Crystal; Space group; System; Theory; Remark; Result
β-gallium sesquioxide; No. 12; V(Ga)–Ti(Ga) center, charge +1, spin 1/2, on the Ga site with 4 O at a mean 1.84 Å and the Ga site with 4 O at a mean 1.84 Å, about C2 symmetry, nucleus: Ti with 6 O at 1.86 to 2.05 Å, part of the defect, 3.67 Å from the atom with the most spin; HSE06; "not checked against measurements; the ground state is unsure; may be spin-contaminated"; "quadrupole coupling eQVzz/h of ⁴⁷Ti 18.5 MHz; field-gradient asymmetry η 0.86"
wurtzite aluminium nitride; -; Ti(Al)–Si(Al) center, charge -1, spin 3/2, about C1 symmetry, nucleus: Ti with 4 N at 2.07 to 2.24 Å, part of the defect and with the most spin; DD-PBE0 on HSE06 geometries; not checked against measurements; quadrupole coupling eQVzz/h of ⁴⁷Ti 24.9 MHz
tetragonal strontium titanium trioxide; -; Ni(Ti) defect, charge -2, spin 1, about C4h symmetry, nucleus: Ti with 6 O at 1.82 to 2.05 Å, 3.85 Å from the atom with the most spin, mean of 6 alike; DD-PBE0 on HSE06 geometries; "not checked against measurements; some of the distortion may be the host's own"; quadrupole coupling eQVzz/h of ⁴⁷Ti -15.7 MHz
hafnon (hafnium(IV) silicate); -; Ti(Hf)–Al(Si) center, charge +1, spin 1, about C1 symmetry, nucleus: Ti with 8 O at 1.94 to 2.35 Å, part of the defect, 4.49 Å from the atom with the most spin; DD-PBE0 on HSE06 geometries; "not checked against measurements; the sign means little, as η is near 1"; quadrupole coupling eQVzz/h of ⁴⁷Ti -37.3 MHz
anatase titanium(IV) oxide; No. 141; Co(Ti) defect, charge -2, spin 3/2, about C2 symmetry, nucleus: Ti with 6 O at 1.83 to 2.00 Å, 3.76 Å from the atom with the most spin, mean of 2 alike; HSE06; not checked against measurements; "quadrupole coupling eQVzz/h of ⁴⁷Ti -23.3 MHz; field-gradient asymmetry η 0.25"
hafnium zirconate; No. 7; Ti(Hf)–Al(Hf) center, polar orthorhombic phase, Hf and Zr in alternate (001) planes, charge -2, spin 1/2, about C1 symmetry, nucleus: Ti with 6 O at 1.98 to 2.19 Å, part of the defect and with the most spin; PBEsol on HSE06 geometries; not checked against measurements; quadrupole coupling eQVzz/h of ⁴⁷Ti 34.9 MHz
4H-carborundum; -; Ti(Si)–Sc(Si) center, 4H polytype, charge 0, spin 1/2, on the quasi-cubic site of Si and the quasi-cubic site of Si, about C1 symmetry, nucleus: Ti with 4 C at 1.93 to 2.02 Å, part of the defect, 5.13 Å from the atom with the most spin; DD-PBE0 on HSE06 geometries; not checked against measurements; quadrupole coupling eQVzz/h of ⁴⁷Ti -17.5 MHz
monoclinic zirconium(IV) oxide; No. 14; Ti(Zr)–Hf(Zr) center, charge -2, spin 1, about C1 symmetry, nucleus: Ti with 7 O at 2.15 to 2.34 Å, part of the defect and with the most spin; r2SCAN on HSE06 geometries; not checked against measurements; quadrupole coupling eQVzz/h of ⁴⁷Ti -18.3 MHz